Computed values

According to LAK, CoCrO₆Sr₂ [P4/mmm] has a computed band gap of 0.00 eV.

According to GGA-PBEsol, ordered Ge₀.₅Si₀.₅O₂ [Cmmm] (+3% biaxial strain in the (001) plane, other dimensions held) has a computed smallest direct gap of 2.426 eV.

At the GGA-PBE level, SrZnS2 [R-3m] shows a volume of 21.8 Å³ per atom.

According to GGA-PBEsol, manganese dioxide [I4₁/amd] (remark: not the ground state; doubtful) has a density of states within about 0.2 eV of the Fermi level of 0.173 states/eV per atom and a spin polarisation near the Fermi level of 91.55 %.

According to HSE06@PBE, CsKMgSe₂ [P4̄m2] (at 1.5 GPa) has a computed band gap of 2.58 eV.

According to PBE+D3(BJ), S₇SeTa₃V [P3m1] has a density of 6.860 g/cm³, a mean distance to the nearest neighbour of 2.449 Å, a lattice constant a of 3.287 Å, a lattice constant c of 23.20 Å and a mean distance from the V site to its 6 nearest neighbours of 2.378 Å.

At the MACE-MPA-0 (machine-learned potential) level, CSi2O6 [C2] shows a shear modulus (Hill average) of 68.37 GPa and a Young's modulus (Hill average) of 163.5 GPa.

According to HSE06@PBE, ordered In₀.₈Ga₀.₂P₀.₈As₀.₂ [Cm] (remark: doubtful: the k-mesh, or the interpolation on it, may be too coarse) has a computed smallest direct gap of 1.186 eV.